Simulation summary

crystal	system	method	remark	result
m-ZrO$_2$	La at the Zr position complexed with Ta at the Zr position, charge +1, spin 1/2, about C1 symmetry, nucleus: Ta with 7 O at 1.90 to 2.33 Å, part of the defect, 2.12 Å from the atom with the most spin	PBEsol on HSE06 geometries	transition-metal guests' couplings missed their lab check; a lower, rearranged state exists; the isotropic part lacks core polarization	A$_{dip}$(¹⁸¹Ta) (A∥ = A$_{iso}$ + 2A_dip) 2.59 MHz
amorphous In-Zn-O with In:Zn = 2:1	O atom (bonded to 3 In and 1 Zn; 3.71 Å from the defect) at interstitial H (charge +1; as a hydroxyl; nearest metals Zn at 2.3 Å, Zn at 2.4 Å, In at 2.7 Å, Zn at 2.9 Å and In at 2.9 Å)	r²SCAN	such values missed their lab check; a learned potential made the glass	C_Q (e²qQ/h) of ¹⁷O 3.52 MHz; asymmetry η$_Q$ of the quadrupole coupling tensor 0.28